DFT results

RbTlO (No. 129), nitrogen substitutional on oxygen (NO), 1 out of 8 by GGA-PBEsol (remark: doubtful) -> total magnetization of the cell 1 μ_B, maximum atom-resolved spin moment 0.517 μ_B
ScInN2 (No. 123), carbon substitutional on nitrogen (CN) (next to 2 In and 4 Sc), 1 out of 16 by GGA-PBEsol (remark: doubtful) -> total magnetization of the cell 0.127 μ_B, maximum atom-resolved spin moment 0.025 μ_B
MgZn2O3 (Imm2), Mn substituting for Zn, 10% Mn by PBEsol+U -> total magnetization of the cell 5 μ_B, maximum atom-resolved spin moment 4.539 μ_B
RuPtCoAl3 (P4mm), Cu substituting for Ru, 1 in 4 by GGA-PBEsol (remark: doubtful) -> total magnetization of the cell 1.618 μ_B
InGaAs2 (No. 156), neutral vacant arsenic site (VAs) (next to 4 In), 32-atom supercell by DFT-LDA (remark: doubtful) -> total magnetization of the cell 0.146 μ_B, maximum atom-resolved spin moment 0.030 μ_B
wolframite-type scandium tantalate, neutral tantalum-on-scandium antisite defect (TaSc), 24-atom supercell by DFT-LDA (remark: doubtful: the moment doesn't fit the electron count, so bands are partly filled on this k-mesh) -> total magnetization of the cell 1.818 μ_B, maximum atom-resolved spin moment 0.730 μ_B
In2ScAlO6 (P-6m2), neutral Sc vacancy, 40-atom cell by GGA-PBE -> total magnetization of the cell 3 μ_B, maximum atom-resolved spin moment 0.555 μ_B
W2Mo2S7Se (No. 156), antimony substitutional on sulfur (SbS) (site 2 of 7), 1 out of 28 by PBE+D3(BJ) (remark: doubtful: the moment doesn't fit the electron count, so bands are partly filled on this k-mesh) -> total magnetization of the cell 0.855 μ_B, maximum atom-resolved spin moment 0.095 μ_B